DFT (r2SCAN) gives CeRe5B4 [P2/m] a ρ of 14.39 g cm⁻³, a cohesive energy per atom of 6.86 eV/atom and a total density of states (TDOS) at EF of 0.514 per eV per atom. r2SCAN+rVV10 gives RaThBr6 [Pc] a ρ of 4.92 g cm⁻³ and a cohesive energy per atom of 4.23 eV/atom. DFT (r2SCAN) gives Rb2InGaH4 [Pmma] a ρ of 3.41 g cm⁻³, a ΔE vs. competing phases of 14 meV/atom and a cohesive energy per atom of 2.27 eV/atom. DFT (r2SCAN) gives Ti4IrPtB2 [I4/mcm, #140] a ρ of 9.48 g cm⁻³, a cohesive energy per atom of 6.32 eV/atom and a total density of states (TDOS) at EF of 0.429 per eV per atom. DFT (r2SCAN) gives Cu3O4 [Imma] a ρ of 6.11 g cm⁻³, a ΔE vs. competing phases of 50 meV/atom, a cohesive energy per atom of 3.91 eV/atom and a total density of states (TDOS) at EF of 0.18 per eV per atom. DFT (r2SCAN) gives Rb2Sr4PbBi2 [I4/mmm] a ρ of 4.54 g cm⁻³, a ΔE vs. competing phases of -13 meV/atom and a cohesive energy per atom of 2.59 eV/atom. DFT (r2SCAN) gives KRh4Zn2P2 [I4/mmm, #139] a ρ of 6.97 g cm⁻³, a ΔE vs. competing phases of 26 meV/atom, a cohesive energy per atom of 4.25 eV/atom and a total density of states (TDOS) at EF of 0.36 per eV per atom. r2SCAN+rVV10 predicts that Na2AgCl3 [I4/mmm] has a ρ of 3.39 g cm⁻³, a ΔE vs. competing phases of 5 meV/atom and a cohesive energy per atom of 3.21 eV/atom. r2SCAN+U predicts that BeCrO4 [I-4] has a ρ of 2.34 g cm⁻³ and a ΔE vs. competing phases of 16 meV/atom. r2SCAN+rVV10 predicts that zinc-blende copper(I) chloride has a ρ of 4.36 g cm⁻³, a ΔE vs. competing phases of 55 meV/atom and a cohesive energy per atom of 3.30 eV/atom. When it is measured, the density is 4.14 g/cm³ (nantokite, measured specific gravity) and the cohesive energy is 143 kcal/mol. DFT (r2SCAN) predicts that Li3Mg2OsO6 [C2/m, #12] has a ρ of 5.34 g cm⁻³, a ΔE vs. competing phases of -13 meV/atom and a cohesive energy per atom of 4.98 eV/atom. r2SCAN+U gives Fe3VO6 [Ima2, #46] a ρ of 4.75 g cm⁻³ and a ΔE vs. competing phases of 44 meV/atom. optB86b-vdW gives Na2HoScO4 [R-3m, #166] a ρ of 5.24 g cm⁻³ and a ΔE vs. competing phases of 31 meV/atom. r2SCAN+U gives SrBiMnFeO6 [R3] a ρ of 7.10 g cm⁻³ and a ΔE vs. competing phases of 5 meV/atom. DFT (r2SCAN) predicts that Na2UTiO6 [P21/c] has a ρ of 5.83 g cm⁻³, a ΔE vs. competing phases of 25 meV/atom and a cohesive energy per atom of 5.89 eV/atom. DFT (r2SCAN) predicts that NaMnF4 [P21/c, #14] has a ρ of 3.33 g cm⁻³, a ΔE vs. competing phases of -25 meV/atom and a cohesive energy per atom of 4.26 eV/atom.